Computed values

## gaseous WBr4
PBE0-D3(BJ) results
dipole moment: 0.00 D
HOMO energy: -6.43 eV
calculated HOMO-LUMO gap: 3.37 eV
zero-point energy: 8.4 kJ/mol
standard entropy at 298 K: 412 J/(mol K)
harmonic wavenumber of the strongest infrared band: 286 cm-1

## isolated neutral Ne–Kr atom pair, lowest-lying state found, taken as positive with the positive pole at Kr
scalar-relativistic r²SCAN results
dipole moment (0.15 Å apart): 0.54 D
dipole moment (0.2 Å apart): 0.26 D
dipole moment (0.25 Å apart): -0.55 D
dipole moment (0.3 Å apart): -0.09 D
dipole moment (0.35 Å apart): 1.85 D
dipole moment (0.4 Å apart): 2.31 D

## gaseous CrO2Cl(NH2), name: amidochlorodioxochromium
ωB97M-V without VV10//ωB97X-D3(BJ) results
dipole moment: 3.80 D

## isolated neutral K–Zn atom pair, lowest-lying state found, taken as positive with the positive pole at Zn
scalar-relativistic r²SCAN results
dipole moment (1.1 Å apart): -5.79 D
dipole moment (1.2 Å apart): -6.22 D
dipole moment (1.3 Å apart): -6.52 D
dipole moment (1.4 Å apart): -6.73 D
dipole moment (1.5 Å apart): -6.86 D
dipole moment (1.6 Å apart): -6.93 D

## gaseous Hf(SiMe3)(OMe)3
PBE0-D3(BJ) results
dipole moment: 2.73 D
HOMO energy: -5.89 eV
calculated HOMO-LUMO gap: 5.51 eV
zero-point energy: 616.5 kJ/mol
standard entropy at 298 K: 640 J/(mol K)
harmonic wavenumber of the strongest infrared band: 1221 cm-1

## gaseous HfF2(OH)2
PBE0-D3(BJ) results
dipole moment: 3.44 D
HOMO energy: -9.67 eV
calculated HOMO-LUMO gap: 8.97 eV
zero-point energy: 73.5 kJ/mol
standard entropy at 298 K: 384 J/(mol K)
harmonic wavenumber of the strongest infrared band: 4040 cm-1

## gaseous GeCl3(NCO)
PBE0-D3(BJ) results
dipole moment: 0.61 D
HOMO energy: -9.38 eV
calculated HOMO-LUMO gap: 7.09 eV
zero-point energy: 47.5 kJ/mol
standard entropy at 298 K: 407 J/(mol K)
harmonic wavenumber of the strongest infrared band: 2363 cm-1

## isolated neutral Cu–Tc atom pair, lowest-lying state found, taken as positive with the positive pole at Tc
scalar-relativistic r²SCAN results
dipole moment (2.2 Å apart): 1.21 D

## gaseous Zr(N(CH3)2)Cl3
ωB97X-D3(BJ) results
dipole moment: 3.83 D

## isolated neutral Cu–Nb atom pair, lowest-lying state found, taken as positive with the positive pole at Nb
scalar-relativistic r²SCAN results
dipole moment (0.7 Å apart): 4.04 D
dipole moment (0.8 Å apart): 4.51 D
dipole moment (0.9 Å apart): 4.84 D
dipole moment (1 Å apart): 4.95 D
dipole moment (1.1 Å apart): 4.87 D
dipole moment (1.2 Å apart): 4.69 D

## gaseous Ru(C6H5O)(C5H5) (C6H5O has SMILES [O-]C=C1C=CC=C1), from the crystal with space group P212121, 4 formula units per primitive cell, hypothetical packing copied from the Fe analogue
rev-vdW-DF2 results
dipole moment: 4.17 D
lowest harmonic wavenumber: 28 cm-1
mean Ru-C bond length: 2.184 Å

## isolated neutral C–Re atom pair, lowest-lying state found, taken as positive with the positive pole at Re
scalar-relativistic r²SCAN results
dipole moment (0.2 Å apart): -0.97 D
dipole moment (0.25 Å apart): -1.28 D
dipole moment (0.3 Å apart): -1.71 D
dipole moment (0.35 Å apart): -1.99 D
dipole moment (0.4 Å apart): -1.88 D
dipole moment (0.45 Å apart): -1.68 D

## gaseous SiF3N(CH3)2
PBE0-D3(BJ) results
dipole moment: 2.89 D
HOMO energy: -7.30 eV
calculated HOMO-LUMO gap: 6.99 eV
zero-point energy: 243.2 kJ/mol
standard entropy at 298 K: 379 J/(mol K)

## gaseous Ti(C14H16Ge) (C14H16Ge has SMILES [CH3][Ge]([CH3])([C]1=CC=CC=C[CH-]1)[c-]1cccc1), from the crystal with space group Pnma, 4 formula units per primitive cell
rev-vdW-DF2 results
dipole moment: 1.32 D
mean Ti-C bond length: 2.262 Å
mean Ti-Ge bond length: 3.084 Å

## gaseous Al(CH3)2I
PBE0-D3(BJ) results
dipole moment: 2.19 D
HOMO energy: -7.33 eV
calculated HOMO-LUMO gap: 6.35 eV
zero-point energy: 188.6 kJ/mol
standard entropy at 298 K: 368 J/(mol K)

## isolated neutral O–Ba atom pair, lowest-lying state found, taken as positive with the positive pole at Ba
scalar-relativistic r²SCAN results
dipole moment (0.2 Å apart): 3.21 D
dipole moment (0.25 Å apart): 2.48 D
dipole moment (0.3 Å apart): 4.05 D
dipole moment (0.35 Å apart): 2.64 D
dipole moment (0.4 Å apart): -0.58 D
dipole moment (0.45 Å apart): 0.46 D

## gaseous TeMeBr
PBE0-D3(BJ) results
dipole moment: 2.24 D
HOMO energy: -6.15 eV
calculated HOMO-LUMO gap: 3.78 eV
zero-point energy: 97.8 kJ/mol
standard entropy at 298 K: 326 J/(mol K)
harmonic wavenumber of the strongest infrared band: 263 cm-1

## gaseous Ru(CH3)Cp(CO)2
ωB97X-D3(BJ) results
dipole moment: 3.07 D

## gaseous AlCl(NMe3), name: chloro(trimethylamine)aluminium
ωB97M-V without VV10//ωB97X-D3(BJ) results
dipole moment: 5.39 D

## gaseous V(vinyl)Cl3
PBE0-D3(BJ) results
dipole moment: 2.24 D
HOMO energy: -7.67 eV
calculated HOMO-LUMO gap: 3.51 eV
zero-point energy: 119.0 kJ/mol
standard entropy at 298 K: 407 J/(mol K)
harmonic wavenumber of the strongest infrared band: 523 cm-1

## an isolated pair of neutral Al and S atoms, lowest electronic state found, positive if the S end is positive
scalar-relativistic r²SCAN results
dipole moment (1.5 Å apart): -2.24 D
dipole moment (1.6 Å apart): -2.61 D
dipole moment (1.8 Å apart): -3.26 D

## gaseous CCl4
PBE0-D3(BJ) results
dipole moment: 0.00 D
HOMO energy: -9.08 eV
calculated HOMO-LUMO gap: 7.44 eV
zero-point energy: 25.2 kJ/mol
standard entropy at 298 K: 310 J/(mol K)
harmonic wavenumber of the strongest infrared band: 787 cm-1

## gaseous Ge(dmamp), name: (1-dimethylamino-2-methyl-2-propoxo)germanium
ωB97M-V without VV10//ωB97X-D3(BJ) results
dipole moment: 4.85 D

## isolated neutral Cu–As atom pair, lowest-lying state found, taken as positive with the positive pole at As
scalar-relativistic r²SCAN results
dipole moment (1.2 Å apart): -0.16 D
dipole moment (1.3 Å apart): -0.68 D
dipole moment (1.4 Å apart): -1.11 D
dipole moment (1.5 Å apart): -1.45 D
dipole moment (1.6 Å apart): -1.72 D
dipole moment (1.8 Å apart): -2.09 D